Simulation summary

## SrNiCu2 (R3m, #160)
PET-OMat-S (machine-learned potential) results
bulk modulus K: 60 GPa

## Mg4SnGeO8 (F-43m, #216)
r²SCAN+D3(BJ)-ATM results
minimum optical phonon frequency ω_min at the Γ point (imaginary modes negative): 164.5 cm-1
direction-averaged optical dielectric constant: 3.314
static refractive index n(0) averaged over directions: 1.820
signed birefringence (nε − nω): 0.000

## In2AsN (P4/mmm, #123), under 2 GPa
hybrid DFT (HSE06) results
theoretical band-gap energy: 0.00 eV

## AuAgIn4 (P4/mmm, #123)
DFT (PBEsol) results
remark: without LO-TO splitting
highest Γ-point phonon frequency: 151 cm-1

## NiSn (P6/mmm, #191)
DFT (PBEsol) results
remark: without LO-TO splitting
highest Γ-point phonon frequency: 256 cm-1

## KICl2 (R-3m, #166)
DFT (LDA) results
heat of formation: -1.33 eV/atom

## Ag6SbAsO8 (P23)
DFT (LDA) results
heat of formation: -0.75 eV/atom

## CsNaCdO2 (C2/m, #12)
B3LYP results
remark: without LO-TO splitting
highest Γ-point phonon frequency: 445 cm-1

## ordered Ge0.25Si0.75C (P-4m2, #115), uniaxially strained by +1.5% along [001]
DFT (r2SCAN) results
static dielectric constant κ: 10.1

## HfZrSb (C2/c, #15)
hybrid DFT (HSE06) results
mean atomic volume: 22.1 A^3/atom

## WTiMo2C4 (Pmm2, #25)
DFT (PBEsol) results
DOS near EF (about ±0.2 eV): 0.549 states/eV per atom
G_VRH: 182.5 GPa
Young's modulus (Voigt–Reuss–Hill average): 462.6 GPa
νH: 0.267
longitudinal sound velocity vl (polycrystalline): 7.764 km/s
S-wave velocity of the polycrystalline material: 4.377 km/s

## YLuB2 (P-1)
r²SCAN+D3(BJ) results
DOS near EF (about ±0.4 eV): 0.569 states/eV per atom
enthalpy of mixing ΔH_mix from the Cmcm end members YB and LuB: 6.396 meV/atom

## Ba2CdH6 (Fm-3m)
DFT (PBEsol) results
static dielectric constant κ: 20.3

## ordered W0.8Mo0.2 (Fmmm, #69), uniaxially strained by +2.4% along [010]
DFT (PBEsol) results
DOS near EF (about ±0.2 eV): 0.506 states/eV per atom
E(ε) − E(0): 10.11 meV/atom
axial stress under uniaxial loading (tensile positive): 8.753 GPa

## YSc2InN4 (I4/mmm, #139), uniaxially strained by -1% along [110]
PET-MAD-S 1.6 (machine-learned potential) results
E(ε) − E(0): 1.182 meV/atom
axial stress under uniaxial loading (tensile positive): -3.060 GPa

## WCu3 (Pm-3m, #221), constrained to the WRu3 lattice
N12 results
magnetic moment per atom: 0.00 μ_B/atom

## CsRb2KH4 (Cmmm, #65)
DFT (r2SCAN) results
mass density: 2.651 g/cm³
mean nearest-neighbour distance: 2.951 Å
cell length a: 8.537 Å
b: 12.03 Å
c-axis lattice parameter: 4.234 Å
mean interatomic distance between rubidium and its 6 nearest neighbouring atoms: 3.009 Å

## Zn2Sn3O8 (C2/m)
MACE-MPA-0+D3(BJ) (machine-learned potential) results
mean atomic volume: 12.6 A^3/atom

## Ba3CdO4 (Cmmm, #65), constrained to the Ba3SrO4 lattice
r²SCAN+D3(BJ) results
remark: without LO-TO splitting
highest Γ-point phonon frequency: 418 cm-1

## Sc4Au6CuAg (I4mm, #107)
DFT (PBEsol) results
heat of formation: -0.73 eV/atom

## Rb3AuC4N4 (R3c, #161)
GW (G0W0@r²SCAN) results
theoretical Eg^dir: 6.775 eV

## Y2In3Ga3P8 (P3m1, #156)
DFT (PBEsol) results
mean atomic volume: 24.5 A^3/atom

## LiLa2AuO2Te2 (P-4m2), -0.75% biaxial strain in the (001) plane
DFT (r2SCAN) results
mean atomic volume: 21.6 A^3/atom

## ordered Sr0.8Ba0.2O (I4/mmm, #139)
DFT (r2SCAN) results
remark: without LO-TO splitting
highest Γ-point phonon frequency: 448 cm-1